First-principles data

Compound & Space group & Case & Theory & Volume [Å³ per atom] \\
\hline
ordered WS$_{0.25}$Se$_{1.75}$ & No. 8 & -1.5% [100] uniaxial strain & GFN1-xTB (tight binding) & 18.4 \\